Simulation summary

LAK on r²SCAN geometries run on amorphous InGaZnO4, O atom (bonded to 1 In, 1 Ga and 1 Zn; 1.59 Å from the defect) at an O vacancy holding two H (charge +2; as one H on metal and a hydroxyl; the missing O was bonded to 3 In and 1 Zn; nearest metals Zn at 1.7 Å, In at 2.2 Å, In at 2.3 Å, In at 2.5 Å and Zn at 3.0 Å) (remark: such values missed their lab check; a learned potential made the glass) finished: NQCC C_Q for ¹⁷O = 4.03 MHz
HSE06 on r²SCAN geometries run on amorphous Ga-Zn oxide (Ga:Zn = 1:5), O atom (bonded to 2 Ga and 1 Zn; 2.88 Å from the defect) at interstitial H (charge +1; as a hydroxyl; nearest metals Zn at 2.4 Å, Zn at 2.5 Å, Zn at 2.5 Å, Zn at 2.6 Å and Zn at 2.6 Å) (remark: such values missed their lab check; a learned potential made the glass) finished: NQCC C_Q for ¹⁷O = 6.04 MHz